First-principles data

Sc4CoCu3 (P4/mmm), -3.6% biaxial strain in the (001) plane, other dimensions held by DFT-LDA (remark: doubtful) -> net spin moment 0.00 μ_B/atom